With PBE, we obtain for ordered ZnSe0.4Te0.6 [Cm, No. 8] a formation energy of -0.5 eV per atom.
Calculations on SrSn3O4 [Cm] with LDA (remark: doubtful: it includes the strain energy of another functional's geometry) yield a formation energy of -1.8 eV per atom.